DFT results

Calculations on the (1 1 0) facet of full-Heusler AlRu2Ta (film 6.5 angstroms in thickness) with DFT-PBEsol yield a mean NN distance of 2.586 angstrom, a separation of the film's two opposite outermost atomic planes of 4.606 angstrom and a closest atom–atom distance of 2.557 angstrom.

With DFT (r2SCAN), we obtain for the (11-20) facet of CdHgSSe in R3m (film 4.2 angstroms in thickness) an electron affinity of 4.02 eV.

Calculations on a neutral Br monovacancy in zirconium tribromide (ZrBr3) in P63/mcm (calculated in a cell of 24 atoms) with PBE+D3(BJ) (remark: doubtful) yield a DOS within ~0.4 eV of E_F of 0.431 states/eV per atom.

With DFT (r2SCAN), we obtain for the (1 0 0) facet of AgKS4Sb2 in C2 (film 10.2 angstroms in thickness) a calculated band gap of 1.69 eV.

With Stillinger-Weber (force field), we obtain for SeTeZn2 in P2 (remark: doubtful: it relaxed to a cell whose proportions differ from the given one's by over 8%) an atomic volume of 24.3 Å³/atom.

With EAM (force field), we obtain for the (0 1 0) facet of AgCo2Cu in Cm (film 3.9 angstroms in thickness) a surface energy per unit area of 1.68 J/m^2.

Calculations on the (11-20) surface of rhombohedral LaAlO3 in R-3c (10.7 Å film) with hybrid DFT (HSE06) yield an electron affinity of 1.96 eV.

With DFT-PBE, we obtain for the (11-20) facet of Mg3O4Zn in R-3m (film 4.5 angstroms in thickness) a calculated direct band gap of 0.641 eV.

Calculations on a (001) film of Pd (about 10 Å thick, with Au for the outermost Pd) with DFT-PBEsol yield a mean NN distance of 2.738 angstrom, a thickness excluding van der Waals radii of 8.023 angstrom and a first-neighbor distance from a substitutional site to the film's host atoms of 2.825 angstrom.

With SevenNet-l3i5 (machine-learned potential), we obtain for HfSi2Ti in P21/m an atomic volume of 16.2 Å³/atom.

With DFT-PBE, we obtain for HgMg2Te4Zn in R3m an electron band mass of 0.07 m0.

With DFT-PBEsol, we obtain for a (100) film of zirconia (ZrO2) (~10 Å thick, outermost O replaced by S) an ionization potential (IP) of 6.58 eV.

Calculations on the (0 1 0) facet of AlAs6Ga5 in Cm (film 12.2 angstroms in thickness) with HSE06@PBE yield a calculated direct band gap of 1.627 eV.

Calculations on a substitutional vanadium impurity at the W site in C15 W2Zr (substitution level 1/16) with DFT (r2SCAN) yield a lattice parameter a of 7.618 angstrom, a ⟨d_NN⟩ (dopant site, 6-fold coordination) of 2.669 angstrom and a relative change in mean atomic volume of -0.690 %.

Calculations on a neutral Mg vacancy (next to 3 Se and 1 Te) in Mg6S2Se3Te in P3m1 (48-atom cell) with DFT (r2SCAN) (remark: doubtful: the moment doesn't fit the electron count, so bands are partly filled on this k-mesh) yield a total magnetic moment per cell of 0.666 μB and a largest on-site spin moment of 0.205 μB.

With DFT (r2SCAN), we obtain for CaCdGe2Li4 in R-3m a DOS within ~0.4 eV of E_F of 0.221 states/eV per atom.

Calculations on the (100) surface of Pb4SnSe5 in I4/mmm (8.6 Å film) with DFT-PBEsol yield a mean NN distance of 2.838 angstrom, a separation of the film's two opposite outermost atomic planes of 6.440 angstrom and a closest atom–atom distance of 2.787 angstrom.

With DFT-PBEsol, we obtain for the neutral N self-interstitial in HfMg4N4 in P-43m (calculated in a cell of 36 atoms) a maximum host-atom displacement Δr_max of 0.600 angstrom.

With DFT (r2SCAN), we obtain for the (1 0 0) facet of CuTi2 in I4/mmm (film 7.2 angstroms in thickness) an E_vac − E_F of 3.49 eV.

With SevenNet-0 (machine-learned potential), we obtain for a neutral In-on-Ag antisite defect (site 1 of 4) in Ag6InSn in Pmm2 (pure-element reservoirs, 32-atom supercell) an E_form of -0.30 eV.

Calculations on the (100) surface of AuTlSe2 in I-4m2 (5.5 Å film) with DFT-PBEsol yield an E_vac − E_F of 4.88 eV.

Calculations on the (11-20) surface of CdHgAsI in R3m (6.7 Å film) with DFT (LDA) yield a mean NN distance of 2.602 angstrom, a separation of the film's two opposite outermost atomic planes of 5.041 angstrom and a closest atom–atom distance of 2.516 angstrom.

Calculations on a substitutional Pd impurity at the Ag site in AgCu4Sm in F-43m (substitution level 1/4) with DFT-PBEsol (remark: not the ground state) yield a total magnetic moment per cell of 23.62 μB and a largest on-site spin moment of 5.456 μB.

Calculations on a neutral Fe-on-Pd antisite defect in L12 FePd3 (calculated in a cell of 32 atoms) with DFT-PBEsol yield a DOS within ~0.4 eV of E_F of 0.929 states/eV per atom, a near-E_F spin polarization of -46.37 %, a total magnetic moment per cell of 36.48 μB and a largest on-site spin moment of 3.302 μB.